With a calculation of effective masses (r2SCAN on HSE06's structure, without spin-orbit coupling), we obtain for La3ZnAlS7 (space group P63, hexagonal) an energy separation between the highest and second-highest valence bands at the VBM k-point of 0.04 eV.
With r2SCAN+U, we obtain for BiTiNbO6 (space group P1, triclinic) a bulk modulus B_0 of 117 GPa.
Calculations on the (02-1) surface of Sr8HfZr7O24 (space group P-1) with DFT-r2SCAN yield a surface energy γ of 1.27 J m⁻².
Calculations on Y24AgAl7O48 (space group Cm, monoclinic) with DFT-r2SCAN yield an E_f of -3.62 eV atom⁻¹.
With DFT-r2SCAN, we obtain for YBi15O24 (space group Pm, monoclinic) a mass density of 8.78 g cm⁻³, a decomposition energy ΔE_d (compound minus competing phases) of 34 meV/atom and a cohesion energy of 4.08 eV atom⁻¹.
Calculations on SrCd2 (space group P6/mmm, hexagonal) with r2SCAN+rVV10 yield a magnetic moment per atom of 0.00 μB per atom.
Calculations on olivine-type LiScGeO4 with an optimally tuned hybrid (PBE-based, with a spin-orbit correction) yield a theoretical difference between the minimum direct gap and the fundamental gap with the optimally tuned hybrid functional of 0.00 eV.
Calculations on SrCoRuO5 (space group C2/c, monoclinic) with DFT-HSE06 yield a theoretical bandgap of 1.60 eV.
With DFT-HSE06, we obtain for SrZrSiO5 (space group C2/c) a theoretical bandgap of 6.13 eV.
With DFT-r2SCAN, we obtain for TiSnO4 (space group I41md) a magnetic moment per atom of 0.00 μB per atom.
With G₀W₀@r2SCAN, we obtain for Na3Ca3AlP4 (space group P63mc, hexagonal) a theoretical lowest direct G₀W₀ quasiparticle gap including SOC of 2.31 eV and a theoretical G₀W₀+SOC gap difference E_g(direct) − E_g(fundamental) of 0.00 eV.
With DFT-r2SCAN, we obtain for Rh3Sn7 (space group Im-3m, cubic) an E_f of -0.34 eV atom⁻¹.